First-principles data

transition-state theory on r2SCAN+rVV10 run on bond-switching model of amorphous SiO2 at normal density, one HCl molecule (remark: not checked against measurements; the glass is a bond-switching model; may hold only below about 10^5 Pa; uncertain by an order of magnitude or more; a real film may be far more permeable; in some cells the gas only turns or shifts at the saddle, or the top is approximate, as no saddle converged) finished: log10 of the permeability in mol/(m s Pa) (dilute gas, 25 °C, median over 5 cells) = -33.5
PBE0-D3(BJ)/SMD//B3LYP-D4 run on Si–O bond cleavage in Si(OH)3-OGe(OH)3 (a cluster model of SiGe oxide) by H3PO4 and H3O⁺ in aqueous solution, 3 further explicit waters, etchant at 1 mol/L, its parts already together, associative path (remark: this method missed its lab check) finished: Gibbs energy of the reactant complex relative to the separated reactants (25 °C) = 11.4 kJ/mol, Gibbs energy of the first intermediate relative to the separated reactants (adduct, 25 °C) = 45.1 kJ/mol, Gibbs energy of the second transition state relative to the separated reactants (H transfer, 25 °C) = 54.8 kJ/mol, Gibbs energy of the second intermediate relative to the separated reactants (adduct, 25 °C) = 55.9 kJ/mol, Gibbs energy of the product complex relative to the separated reactants (25 °C) = 15.2 kJ/mol
r2SCAN+rVV10 on r2SCAN geometries run on Cl-terminated Si(100)-(2×1) with 3.4 Cl per nm² replaced by F, one impact of a neutral 25 eV Ar atom, incident along the normal, aimed at a point 0.1 Å from the highest Si atom, on a line that passes 0.58 Å from F 1.5 Å above the top and 0.10 Å from Si at the top, slab at 0 K (remark: not checked against measurements; one trajectory, not a mean) finished: lasting energy change (of the relaxed slab and whatever left it, at rest, over the untouched slab and the free projectile) = 3.27 eV
binary-encounter-Bethe (BEB) theory on Hartree-Fock orbitals with an ωB97M-V threshold run on gaseous Hf(OMe)4(PMe3), name: tetramethoxo(trimethylphosphine)hafnium (remark: not checked against measurements) finished: electron-impact ionization rate coefficient (Maxwellian electrons, kT = 2 eV) = 6.6e-16 m³/s, electron-impact ionization rate coefficient (Maxwellian electrons, kT = 3 eV) = 5.4e-15 m³/s, electron-impact ionization rate coefficient (Maxwellian electrons, kT = 5 eV) = 3.7e-14 m³/s, electron-impact ionization rate coefficient (Maxwellian electrons, kT = 10 eV) = 2.1e-13 m³/s
PBE0-D3(BJ)/SMD//B3LYP-D4 run on the aqueous oxidation of the Si-Si bond of SiH2(SiH3)-SiH3 (a cluster model of silicon) by H2O2, no further explicit waters, etchant at 1 mol/L, one-step oxidation (remark: this method missed its lab check; another saddle is lower in this method) finished: Gibbs energy barrier at 25 °C (largest rise from the reactants or any minimum reached first) = 163.5 kJ/mol, log10 of the Eyring rate per bond in s⁻¹ (25 °C, 1 mol/L of etchant) = -15.8
HSE06 on r2SCAN geometries run on In-Ga-Zn oxide (amorphous, 5:1:3 metal atomic ratio), H atom (neighbours In at 1.80 Å (which has 4 O), In at 1.93 Å (5 O); nearest O at 2.55 and 2.72 Å) at interstitial H (charge -1; as H on metal; nearest metals In at 1.8 Å, In at 1.9 Å, Zn at 2.8 Å, Ga at 2.9 Å and Zn at 3.2 Å) (remark: such values missed their lab check, which had only other elements; a learned potential made the glass; usually not the lowest form at this charge) finished: quadrupole coupling C_Q of ²H = 0.072 MHz, field-gradient asymmetry η = 0.19
r2SCAN+rVV10 run on clean InAs(001) with the β2(2×4) reconstruction, reaction Si2H6(g) → SiH3* + SiH3* (dissociative adsorption) at the two atoms of one dimer (bare As and bare As), the dimer is a top one, 2.96 nm² cell (remark: this method missed its lab check on barriers) finished: activation barrier (from the adsorbed state) = 1.73 eV, transition-state energy (relative to the separated reactants) = 1.35 eV, reverse barrier = 1.12 eV, overall barrier (largest rise from any state to a later one) = 1.73 eV
rev-vdW-DF2 run on Al(C2H5)3 on iPr-dad-precovered Al/Ni-terminated NiAl(110) (1.2 iPr-dad/nm²), 1.64 nm² cell, iPr-dad: 1,4-diisopropyl-1,4-diazabutadiene finished: net Bader charge on the adsorbate = -0.21 e, work function change on adsorption = 0.11 eV, highest harmonic wavenumber of the adsorbate = 3013 cm-1
HSE06 on r2SCAN+rVV10 geometries run on Pca2₁ ZrO2 with 6.25% Ba on cation sites, compensated by vacancies on 3.12% of O sites, (001) film at 0% biaxial strain, one quasi-random Zr30Ba2O62 cell, uniform polarization reversal with oxygen crossing the cation planes, through Pbcm (remark: not checked against measurements) finished: switching barrier = 138.9 meV per formula unit
r2SCAN+rVV10 run on AbC–AccA-stacked antiparallel van der Waals heterobilayer of GaSe-type AlSe on SnS2, sites lettered from the bottom, anions in capitals, strained to a common lattice (remark: not checked against measurements) finished: interlayer spacing between the facing atomic planes = 3.209 Å, electrostatic potential step (vacuum above minus below) = 103.3 mV, interlayer shear mode of rigid layers = 16.6 cm-1, interlayer breathing mode of rigid layers = 30.6 cm-1, electron transfer from the lower layer to the upper = -3.32 ×10¹² cm⁻²
r2SCAN run on 2H-WSe2, P_Se–Nb_W center, 2H polytype, at the measured lattice, charge 0, Cs symmetry, local vibrational mode: the highest of 3 finished: harmonic wavenumber = 379 cm-1
r2SCAN run on amorphous In-Ga-Zn oxide (In:Ga:Zn = 1:1:2), O atom (bonded to 1 In and 3 Zn; 2.78 Å from the defect) at an O vacancy holding two H (charge 0; as two H on metals; the missing O was bonded to 2 In and 2 Zn; nearest metals Zn at 1.8 Å, In at 2.2 Å, In at 2.4 Å, Zn at 2.6 Å and Ga at 3.3 Å) (remark: not checked against measurements; a learned potential made the glass; with the core hole its sign may differ) finished: initial-state O 1s binding-energy shift (relative to its element's mean in the defect-free film) = 0.09 eV, initial-state O 1s binding-energy shift (relative to the same atom without the defect) = -0.08 eV